Calculated properties

Compound & Space group & System & Method & Result \\
\hline
Au2Cs4AsP & No. 38 & uniaxial [100] strain of -0.8% & r2SCAN & volume 36 Å³/atom \\
PdAgPt4Si2 & No. 8 & - & LDA & density of states within about 0.2 eV of the Fermi level 0.363 states/eV per atom \\